Computed values

| formula | symmetry | case | method | remark | result | expt. |
|---|---|---|---|---|---|---|
| alpha-GeTe | - | - | HSE06+SOC | - | calculated band gap 0.67 eV | optical gap 0.8 eV (crystalline, approximate absorption edge, probably Burstein-shifted above the true gap) |
| Ga4As3Bi | No. 25 | - | PBEsol | - | volume 24.7 Å³ per atom | - |
| Nb2V2Mg2O9 | No. 165 | - | PBE+U | - | highest spin magnetic moment among all atomic sites 2.590 μB | - |
| WTiCs2Br6 | No. 164 | - | PET-MAD-S 1.6 (machine-learned potential) | - | bulk modulus B 20 GPa | - |
| Co4Li3O4F3 | No. 139 | +1% biaxial strain in the (001) plane | PBE | - | volume 9.3 Å³ per atom | - |
| corundum-type Ti2O3 | R-3c | +3% biaxial strain in the (0001) plane, other dimensions held | GFN1-xTB (tight binding) | - | D(E) averaged from about 0.2 eV below to about 0.2 eV above EF 1.978 states/eV per atom; strain energy 19.18 meV/atom; mean in-plane normal stress in the tension-positive convention 9.566 GPa | - |
| ordered Ga0.5Al0.5N | No. 156 | -2% biaxial strain in the (0001) plane | PBEsol | - | lattice strain perpendicular to the (0001) planes 1.008 % | - |
| PbRuSrBaO6 | No. 82 | - | PBE | - | volume 15.0 Å³ per atom | - |
| YAlN2 | R-3m | - | PET-MAD-S 1.6 (machine-learned potential) | - | G_Hill 104.9 GPa; isotropic Young's modulus in the Voigt–Reuss–Hill (VRH) scheme 265.3 GPa; elastic stiffness coefficient c11 340.6 GPa; elastic stiffness coefficient c12 125.6 GPa; elastic stiffness coefficient c13 82.18 GPa; elastic stiffness coefficient c33 427.0 GPa | - |
| TiPbO2S | No. 38 | at 4 GPa | revTPSS | - | volume 15.0 Å³ per atom | - |
| Ni3CoGe4 | No. 6 | -2% uniaxial strain along [001] | PBEsol | - | cell parameter a 5.309 Å; unit-cell edge length b 3.429 Å; length of lattice vector c 5.685 Å; mass density 8.432 g/cc; average nearest-neighbor distance 2.315 Å; smallest first-neighbour distance of nickel 2.305 Å | - |
| PbSnS2 | R-3m | - | PBE | - | mass density 6.216 g/cc; average nearest-neighbor distance 2.948 Å; cell parameter a 4.192 Å; length of lattice vector c 20.54 Å; average S-site bond length (6 nearest neighbors) 2.965 Å | PbSnS2 (teallite, Pnma): density 6.4 g/cm³ |
| YAH (AlYO3) | - | +4.5% biaxial strain in the (11-20) plane | PET-OMat-S (machine-learned potential) | - | strain energy 39.52 meV/atom; mean in-plane normal stress in the tension-positive convention 11.54 GPa | - |
| ordered ScIn0.5Ga0.5Se3 | No. 164 | - | MACE-MPA-0+D3(BJ) (machine-learned potential) | - | elastic stiffness coefficient c11 60.40 GPa; elastic stiffness coefficient c12 83.01 GPa; elastic stiffness coefficient c13 25.49 GPa; elastic stiffness coefficient c33 108.3 GPa; elastic stiffness coefficient c44 14.88 GPa | - |
| Ga6ScYN8 | No. 12 | - | r²SCAN+D3(BJ)-ATM | - | volume 10.4 Å³ per atom | - |
| BiSbSTe2 | - | freestanding sheet | PBE+SOC | doubtful | electron affinity 5.27 eV | - |
| Pb2Ni3Pt3 | No. 115 | - | vdW-DF-C09 | - | calculated band gap 0.00 eV | - |
| BiS2 | No. 12 | -0.8% uniaxial strain along [100] | PBEsol | - | hole effective mass mh* harmonically averaged over directions 0.295 m_e; strain energy 0.416 meV/atom; longitudinal stress in uniaxial tension (+) or compression (−) -0.689 GPa | - |
| Mo6WC7 | No. 8 | +1% biaxial strain in the (100) plane | PET-OMat-S (machine-learned potential) | - | strain energy 4.235 meV/atom; mean in-plane normal stress in the tension-positive convention 6.496 GPa | - |
| Na2GeO3 | No. 36 | - | HSE06@PBE | - | calculated band gap 4.85 eV | - |
| Mg3Se2S | No. 36 | +1.5% biaxial strain in the (010) plane | PBEsol | - | electron effective mass 0.21 m_e | - |
| Ga4SnSe7 | No. 7 | +0.5% uniaxial strain along [001] | r2SCAN | doubtful | hole effective mass mh* harmonically averaged over directions 1.656 m_e | - |
| ordered CdHf0.5Ti0.5O3 | No. 146 | +2% biaxial strain in the (0001) plane, other dimensions held | PET-OMat-S (machine-learned potential) | - | strain energy 12.11 meV/atom; mean in-plane normal stress in the tension-positive convention 7.409 GPa | - |
| ordered Hf1.5Ti1.5C2 | No. 156 | - | PBEsol | - | volume 13.5 Å³ per atom | - |